Computed values

C17H13BrN4O2 [P-1] was studied in r2SCAN+rVV10 shifted to the HSE06 gap, where its real part of the refractive index at 589 nm with the electric field 42° off the b axis equals 1.61, its refractive index at 589 nm in a direction 48° from the a axis equals 1.96 and its principal refractive index at 589 nm (axis inclined 35° to c) equals 2.32.
YMnAlS4 [Imma] was studied in r2SCAN shifted to the HSE06 gap, where its real part of the refractive index for E ∥ a at 589 nm equals 2.50, its real part of the refractive index for E ∥ b at 589 nm equals 2.56 and its nc(589 nm) equals 2.52.